Calculated properties

We ran r²SCAN on Tl2PtCl6 in Fm-3m and found that its formation energy from the elements is -1.0 eV per atom. We ran HSEsol on RbBeAuS2 (rubidium beryllium gold sulfide) in No. 69 and found that its formation energy from the elements is -0.9 eV per atom. When B2 GdMg is calculated with PBE, the formation energy from the elements is -0.1 eV per atom. We ran r²SCAN on B3O4F in No. 36 and found that its formation energy from the elements is -2.6 eV per atom. When BaZrTeSe2 in No. 62 is calculated with r²SCAN+D3, the formation energy from the elements is -1.8 eV per atom. When PbBiU4N4 in P4/mmm is calculated with r²SCAN+rVV10, the formation energy from the elements is -1.4 eV per atom. We ran r²SCAN on BeAl3ZrN5 (beryllium aluminum zirconium nitride) in No. 160 and found that its formation energy from the elements is -1.5 eV per atom. We ran r²SCAN on ZnCo2Se4 (zinc cobalt selenide) in No. 164 and found that its formation energy from the elements is -0.3 eV per atom. When RbVO3 in P4mm is calculated with r²SCAN, the formation energy from the elements is -2.4 eV per atom. We ran r²SCAN on RaIn2Po4 in No. 97 and found that its formation energy from the elements is -0.8 eV per atom. When MnFeO(PO4) in No. 15 is calculated with r²SCAN+U+rVV10, the formation energy from the elements is -2.2 eV per atom. When Ba5Te3I4 in No. 12 is calculated with r²SCAN, the formation energy from the elements is -2.0 eV per atom.